DFT results

Formula & Space group & Theory & 450 nm reflectance [%] & 550 nm reflectance [%] & 633 nm reflectance [%] & 650 nm reflectance [%] \\
\hline
cubic Dy₃Se₄ & I-43d & r2SCAN & 26 & 19 & 22 & 22 \\
Ti8CN4 & P-4m2 & r2SCAN & 50 & 51 & 55 & 56 \\
monoclinic MgAu₆Ge₂ & C2/m & r2SCAN & 60 & 64 & 66 & 67 \\
trigonal Y₂RhZn₆ & P-3m1 & r2SCAN & 58 & 56 & 61 & 62 \\
monoclinic Co₃Rh₂ & C2/m & r2SCAN & 64 & 67 & 66 & 66 \\
tetragonal Ni₆Ga₂N & P4/mmm & r2SCAN & 44 & 48 & 50 & 52 \\
Lu6MoSb2 & P-62m & r²SCAN+rVV10 & 44 & 53 & 52 & 51 \\
ZrNi2Al3 & P6/mmm & r2SCAN & 45 & 49 & 52 & 52 \\
tetragonal RbAg₅Se₃ & P4/nbm & r2SCAN & 30 & 29 & 28 & 28 \\
tetragonal W₄Mo₅ & I4/mmm & r2SCAN & 57 & 58 & 58 & 58 \\
tetragonal TaCoAu & I4mm & r2SCAN & 57 & 56 & 55 & 54 \\
orthorhombic Sr₂PdAuIn₄ & Amm2 & r2SCAN & 56 & 55 & 52 & 51 \\
monoclinic Zr₆ON₅ & C2/m & r2SCAN & 75 & 84 & 87 & 88 \\
rhombohedral Mg₄Ag₂Au & R-3m & r2SCAN & 74 & 75 & 74 & 75 \\
tetragonal Mn₆RuPt & P4/mmm & r2SCAN & 56 & 59 & 59 & 59 \\
tetragonal YZnSi & I4₁md & r2SCAN & 41 & 40 & 41 & 40 \\